First-principles data

We ran DFT (PBE) on monoclinic BaSbCl (Cc) ([010] axis strained uniaxially by +1%) and found that its d_max from Ba to its first coordination shell is 3.815 Å and its average transverse strain is -0.316 %.

We ran RPBE on BaSrHfZrO6 (P2/m) (at 8 GPa) and found that its calculated band gap is 3.38 eV.